Simulation summary

Task: estimate the HSE06 on r2SCAN geometries result for a Ga atom (bonded to 5 O at 1.84 to 2.13 Å) in reduced-density amorphous InGaZnO4 (ρ = 5.24 g cm⁻³) (sample 2, generated by quenching, no defect introduced) (remark: such values missed their lab check; a learned potential made the glass).
Answer: ⁷¹Ga quadrupolar coupling constant C_Q -20.3 MHz